Simulation summary

r2SCAN+rVV10 predicts that Al-substituted rutile TiO2 with interstitial hydrogen (8-f.u. supercell, 1 Al_Ti, 1 H_i) (lowest-energy arrangement considered, (101) film with in-plane lattice parameters fixed to those of RuO2, SG P1) (remark: not checked against measurements; for one orientation of the dopants; the film keeps a shear from its dopants' order) has an in-plane misfit strain from the basal lattice constant (tensile positive) of -2.46 % and an imposed in-plane lattice strain via the c-axis length (+ = tensile) of 5.56 %.

PBEsol on rescaled r2SCAN geometries predicts that a phosphorus interstitial in OsAl [Pm-3m] (ground-state configuration, P adjacent to 2 Al and 4 Os, for PH3 reacting to give dissolved P and free H2) (remark: not checked against measurements) has a solution energy E_sol excluding zero-point energy of 3.51 eV and an E_sol incl. r2SCAN ZPE of 3.37 eV.

DFT (PBEsol) predicts that Zn-substituted perovskite BaZrO3 (1 Zn on Ba sites per 8 formula units) (zero stress, P1, pseudocubic a ≤ b ≤ c, monodomain, 0 K, clamped) (remark: not checked against measurements; the cell is polar, so this may be a frozen ferroelectric's response) has an a-axis large-signal dielectric constant κ for a ±1 MV/cm field swing of 38.9, a field-induced polarization along a at 1 MV/cm (stiffer sense) of 3.33 μC/cm2, an energy storage density at 1 MV/cm along the a axis, in the stiffer sense of 1.66 J/cm³, a polarization change ΔP along a under 1 MV/cm applied in the dielectrically softer sense of 3.37 μC/cm2 and an a-axis stored energy density U at 1 MV/cm for the softer polarity of 1.69 J/cm³.

DFT (r2SCAN) gives diffusion of Fe along the Cu(111)–β-Si3N4(0001) coincidence boundary (9:1 lattice match, 0° rotation, strains of -0.3% and -0.3% in Si3N4) (remark: this method missed its lab check; an idealized interface; may depend on the cell's width) an Em^[-101] (Fe interstitial/interstitialcy) of 1.89 eV and an Em^[1-21] (Fe interstitial/interstitialcy) of 1.89 eV.

RPBE on r2SCAN geometries gives La on Mo's site in amorphous MoN (mean over sites) (remark: not checked against measurements; a learned potential made the glass; some hops differ from the host atom's; sites were chosen for an easy hop of the host's atom) a binding energy to a neighboring Mo vacancy (positive = attractive) of 1.72 eV.

DD-PBE0 on HSE06 geometries gives Ga on Al's site next to La on Al's site in α-Al2O3 [R-3c] (charge -1, spin 1/2, about C1 symmetry) (remark: this charge is never the stable one) a total spin population on the Al atoms of 0.02 electrons, a total spin population on the Ga atoms of 0.46 electrons, a total spin population on the La atoms of 0.00 electrons and a total spin population on the O atoms of 0.52 electrons.

PBEsol on rescaled r2SCAN geometries predicts that a free-standing (001) nanofilm (thickness 0.71 nm) of Os2Al3 [I4/mmm] (5-atomic-layer slab, Al-terminated on both sides, unrelaxed spacing of 1.26 Å to the subsurface Os layer) (remark: not checked against measurements) has an excess energy with respect to bulk at 0 K of 0.424 eV per atom and an excess energy per unit nominal surface area at 0 K of 1.76 J m⁻².

r2SCAN on PBEsol geometries gives Re randomly substituted for Ta in elemental tantalum [Im-3m] (c = 12.0/100 per lattice site) a DOS at EF of 0.97 states/(eV atom).